First-principles data

| Compound | Case | Theory | Remark | Result |
|---|---|---|---|---|
| amorphous SiO2 with 4.1 Si-CH3 groups/nm² | surface Si atom (bonded to 2 O and C, and to O of the adsorbate; 1.9 Å below the adsorbate-free surface's top heavy atom) beside reacted OH (bonded to the surface, from which CH3 came loose), areal coverage of 0.69 per square nanometer | r²SCAN on r²SCAN+rVV10 geometries | one small patch, and a learned potential made the glass; other products may be lower | atoms-in-molecules (AIM) charge on Si in the ground state 3.11 e; Bader charge of Si with the core hole (hole charge included) 3.03 e |
| beta-Si3N4 (0001) (clean surface) | surface Si atom (bonded to 3 N, and to Ru of the adsorbate; 0.1 Å below the adsorbate-free surface's top heavy atom) beside intact adsorbed RuCp2, areal coverage of 0.67 per square nanometer | r²SCAN on r²SCAN+rVV10 geometries | the surface is metastable, as it has a lower form; partly dissociated, with a bond stretched by over 18% | atoms-in-molecules (AIM) charge on Si in the ground state 2.46 e; Bader charge of Si with the core hole (hole charge included) 2.13 e |
| dimerized Si(100) (2×1) fully covered by OH/H pairs, one per dimer, with the OH groups in line along one side of the row | surface Si atom (bonded to H and 2 Si, and to O of the adsorbate; 1.4 Å below the adsorbate-free surface's top heavy atom) beside reacted MeSO3H (split into CH4O2S (with no bond to the surface) and O (on Si)), areal coverage of 0.85 per square nanometer | r²SCAN on r²SCAN+rVV10 geometries | other products may be lower | atoms-in-molecules (AIM) charge on Si in the ground state 1.54 e; Bader charge of Si with the core hole (hole charge included) 0.50 e |
| 4H-carborundum | complex of a nitrogen dopant on a carbon site and a phosphorus dopant on a carbon site, 4H polytype, charge 0, on the C site with 4 Si at 1.89 Å and the C site with 4 Si at 1.88 to 1.90 Å, atom: Si with 2 C at 1.87 to 1.88 Å, 1 N at 1.93 Å, 1 P at 2.29 Å and 3 Si at 2.47 to 2.65 Å, 1.9 Å from the defect | r2SCAN meta-GGA | - | QTAIM atomic charge of Si in the ground state 1.98 e; change in Si Bader charge relative to the perfect crystal -0.76 e |